formula, symmetry, system, theory, result, experiment
BeHgGe2As4, I-42m, -, r²SCAN, density 6.083 g/cm³; mean distance to the nearest neighbour 2.345 Å; lattice constant a 5.646 Å; lattice constant c 11.21 Å; mean distance from the Ge site to its 4 nearest neighbours 2.474 Å, -
MgYLa2, "Pmmm, orthorhombic", -, r²SCAN, density 4.876 g/cm³; mean distance to the nearest neighbour 3.525 Å; lattice constant a 3.775 Å; lattice constant b 4.847 Å; lattice constant c 7.277 Å; mean distance from the Mg site to its 12 nearest neighbours 3.589 Å, -
CdNaP, "P63/mmc, hexagonal", -, HSE06, density 4.030 g/cm³; mean distance to the nearest neighbour 2.769 Å; lattice constant a 4.366 Å; lattice constant c 8.306 Å; mean distance from the Na site to its 12 nearest neighbours 3.266 Å, -
LaGa6, P4/mmm, -, r²SCAN, density 6.507 g/cm³; mean distance to the nearest neighbour 2.571 Å; lattice constant a 4.299 Å; lattice constant c 7.694 Å; mean distance from the La site to its 16 nearest neighbours 3.337 Å, -
MgGeN2, "I-42d, tetragonal", -, r²SCAN, density 4.425 g/cm³; mean distance to the nearest neighbour 1.923 Å; lattice constant a 4.676 Å; lattice constant c 8.577 Å; mean distance from the Mg site to its 4 nearest neighbours 2.081 Å, "MgGeN2 (Pna21): density = 4.41 g/cm³ (X-ray density, X-ray powder diffraction)"
Cd3HgS2Se2, R3m, -, HSE06, density 5.774 g/cm³; mean distance to the nearest neighbour 2.582 Å; lattice constant a 4.258 Å; lattice constant c 41.76 Å; mean distance from the Hg site to its 4 nearest neighbours 2.625 Å, -
ordered WNi3Mg1.5Zn0.5, "I4mm, tetragonal", -, r²SCAN, density 9.130 g/cm³; mean distance to the nearest neighbour 2.581 Å; lattice constant a 3.831 Å; lattice constant c 21.27 Å; mean distance from Zn to its 12 nearest neighbours 2.614 Å; mean distance from Mg to its 12 nearest neighbours 2.655 Å, -
Mo, "Im-3m, cubic", +1% uniaxial strain along [110], r²SCAN, density 10.16 g/cm³; mean distance to the nearest neighbour 2.719 Å; shortest distance from Mo to its first shell of neighbours 2.719 Å; longest distance from Mo to its first shell of neighbours 2.744 Å; mean transverse strain -0.290 %, "unstrained Mo (bcc, Im-3m): density = 10.2 g/cm³ (298 K)"
Sn2MgP2, "Cmc21, orthorhombic", -, PBEsol, density 4.510 g/cm³; mean distance to the nearest neighbour 2.594 Å; lattice constant a 4.011 Å; lattice constant b 13.88 Å; lattice constant c 8.563 Å; mean distance from the P site to its first shell of neighbours 2.939 Å, -
Ta2MgO6, "Imm2, orthorhombic", -, r²SCAN, density 7.376 g/cm³; mean distance to the nearest neighbour 1.952 Å; lattice constant a 5.590 Å; lattice constant b 7.486 Å; lattice constant c 5.188 Å; mean distance from the Mg site to its 5 nearest neighbours 2.075 Å, -
AlAu2, "C2/m, monoclinic", -, r²SCAN, density 13.62 g/cm³; mean distance to the nearest neighbour 2.562 Å; lattice constant a 10.12 Å; lattice constant b 3.432 Å; lattice constant c 6.305 Å; β of the conventional cell 110.4 °, -
CdAu2Y, "Fm-3m, cubic", -, PBEsol, density 12.28 g/cm³; mean distance to the nearest neighbour 2.968 Å; lattice constant a 6.854 Å; mean distance from the Y site to its 8 nearest neighbours 2.968 Å, -
In2Ti3Sc3, "Amm2, orthorhombic", -, PBEsol, density 5.341 g/cm³; mean distance to the nearest neighbour 2.944 Å; lattice constant a 4.896 Å; lattice constant b 6.066 Å; lattice constant c 10.64 Å; mean distance from the Sc site to its 12 nearest neighbours 3.045 Å, -
ordered Ga0.25Sc0.25In0.5N, "Cmmm, orthorhombic", -, r²SCAN, density 7.183 g/cm³; mean distance to the nearest neighbour 2.206 Å; lattice constant a 6.400 Å; lattice constant b 8.966 Å; lattice constant c 3.226 Å; mean distance from the Ga site to its 6 nearest neighbours 2.225 Å, -
Ca2CdSi, Fm-3m, -, r²SCAN, density 3.675 g/cm³; mean distance to the nearest neighbour 3.187 Å; lattice constant a 7.361 Å; mean distance from the Cd site to its 8 nearest neighbours 3.187 Å, -
GaLaSeS, "Pm, monoclinic", -, HSE06, density 5.589 g/cm³; mean distance to the nearest neighbour 2.626 Å; lattice constant a 4.168 Å; lattice constant b 4.218 Å; lattice constant c 5.734 Å; β of the conventional cell 109.6 °, -
RuGaGe, F-43m, -, r²SCAN, density 8.085 g/cm³; mean distance to the nearest neighbour 2.532 Å; lattice constant a 5.848 Å; mean distance from the Ru site to its 8 nearest neighbours 2.532 Å, -
RbHS, "R3m, rhombohedral", at 3 GPa, r²SCAN, density 2.961 g/cm³; mean distance to the nearest neighbour 1.890 Å; shortest distance from Rb to another atom 2.988 Å, -
Pb4MgTe2S2Se, "C2/m, monoclinic", -, HSE06, density 7.295 g/cm³; mean distance to the nearest neighbour 2.914 Å; lattice constant a 14.35 Å; lattice constant b 4.335 Å; lattice constant c 10.57 Å; β of the conventional cell 120.0 °, -
VZr3CN, "Imm2, orthorhombic", -, r²SCAN, density 6.281 g/cm³; mean distance to the nearest neighbour 2.149 Å; lattice constant a 4.250 Å; lattice constant b 4.649 Å; lattice constant c 9.382 Å; mean distance from the Zr site to its 3 nearest neighbours 2.248 Å, -
Na2Ni2PdSe4, C2/m, -, r²SCAN, density 5.055 g/cm³; mean distance to the nearest neighbour 2.502 Å; lattice constant a 5.907 Å; lattice constant b 12.10 Å; lattice constant c 5.745 Å; β of the conventional cell 110.5 °, -
Cu4RuNb, "F-43m, cubic", -, r²SCAN, density 9.834 g/cm³; mean distance to the nearest neighbour 2.506 Å; lattice constant a 6.714 Å; mean distance from the Ru site to its 16 nearest neighbours 2.814 Å, -
AgSbF6, "R-3, rhombohedral", -, PBEsol, density 4.030 g/cm³; mean distance to the nearest neighbour 1.977 Å; lattice constant a 5.693 Å; lattice constant c 15.13 Å; mean distance from the Ag site to its 6 nearest neighbours 2.417 Å, "AgSbF6 (KSbF6 type, cubic, Ia-3): density = 4.75 g/cm³ (pycnometry)"
Zr4SbC2As, "P-6m2, hexagonal", -, r²SCAN, density 7.047 g/cm³; mean distance to the nearest neighbour 2.484 Å; lattice constant a 3.462 Å; lattice constant c 13.29 Å; mean distance from the Sb site to its 12 nearest neighbours 3.246 Å, -
Cs3FI2, P-3m1, -, HSE06, density 3.982 g/cm³; mean distance to the nearest neighbour 3.530 Å; lattice constant a 4.998 Å; lattice constant c 12.95 Å; mean distance from the I site to its 6 nearest neighbours 3.808 Å, -
Ta2AsPO10, "P-4m2, tetragonal", -, r²SCAN, density 6.047 g/cm³; lattice constant a 6.578 Å; lattice constant c 3.984 Å; mean distance from P to its 4 nearest neighbours 1.540 Å, -
In2Pt2CdAl, "P-4m2, tetragonal", -, r²SCAN, density 10.17 g/cm³; mean distance to the nearest neighbour 2.696 Å; lattice constant a 4.433 Å; lattice constant c 6.308 Å; mean distance from the Al site to its 4 nearest neighbours 2.644 Å, -
BaSrAu2Sn, C2, -, r²SCAN, density 8.445 g/cm³; mean distance to the nearest neighbour 3.065 Å; mean distance from Ba to its 15 nearest neighbours 3.688 Å; mean distance from Sr to its 15 nearest neighbours 3.682 Å, -
Sc3BiS2Te4, "R3m, rhombohedral", -, r2SCAN+D3(BJ), density 5.417 g/cm³; mean distance to the nearest neighbour 2.780 Å; lattice constant a 4.065 Å; lattice constant c 59.01 Å; mean distance from the Sc site to its first shell of neighbours 2.840 Å, -
Cu2ZrYGe2, "P-6m2, hexagonal", -, r²SCAN, density 7.027 g/cm³; mean distance to the nearest neighbour 2.558 Å; lattice constant a 4.091 Å; lattice constant c 7.378 Å; mean distance from the Ge site to its 3 nearest neighbours 2.395 Å, -
ordered LiAlSe0.5Te1.5, "P3m1, trigonal", -, rVV10, density 3.776 g/cm³; mean distance to the nearest neighbour 2.706 Å; lattice constant a 4.012 Å; lattice constant c 16.71 Å; mean distance from the Li site to its 4 nearest neighbours 2.788 Å, -
Lu2Tl2SSe3, P3m1, -, r²SCAN, density 7.842 g/cm³; mean distance to the nearest neighbour 2.903 Å; lattice constant a 4.032 Å; lattice constant c 15.46 Å; mean distance from the Lu site to its 6 nearest neighbours 2.788 Å, -